First-principles data

Q: What does r2SCAN+rVV10 give for TeSe [P3121, #152]?
A: The binding energy of a hydrogen-like acceptor is 13.8 meV, the orbital radius of a hydrogen-like acceptor is 22.8 Å, the binding energy of a hydrogen-like donor is 3.7 meV, the orbital radius of a hydrogen-like donor is 90.5 Å and the static permittivity that screens a point charge is 21.3.

Task: estimate the r2SCAN+rVV10 result for Rb2GaAlF6 [Fm-3m, #225].
Answer: theoretical band gap 5.11 eV

Q: What does r²SCAN give for YAlTe [P-3m1, #164]?
A: The net magnetic moment is 0.00 μB per atom.

Q: What does r2SCAN+rVV10 give for Ta8InTe [P4/mmm]?
A: The volume is 20.0 Å³ per atom.